| compound | symmetry | theory | remark | magnetization M [μ_B/atom] |
|---|---|---|---|---|
| BaCu2S4Sn | #152 | r2SCAN | - | 0.00 |
| AlCsGePd2 | #129 | r2SCAN+rVV10 | - | 0.00 |
| Be18Hf17NbScTe18 | #25 | r2SCAN | - | 0.00 |
| SnGeO2F4 | P21/c | r2SCAN+rVV10 | - | 0.00 |
| As2Ca10S7 | #14 | r2SCAN | - | 0.00 |
| Lu2N3Y | #164 | r2SCAN | - | 0.00 |
| As2Mo6Te6Th | #148 | r2SCAN | - | 0.00 |
| MgFe12Sn12 | P6/mmm | r2SCAN | the magnetic order is undecided | 1.19 |
| AlB3SbTi3 | #187 | r2SCAN | - | 0.00 |
| I3Re | #59 | r2SCAN+rVV10 | the magnetic order is undecided | 0.25 |
| quadruple perovskite Cu3O12SrTi4 | - | HSE06 | - | 0.00 |
| Ba3O5Ti | #123 | r2SCAN | - | 0.00 |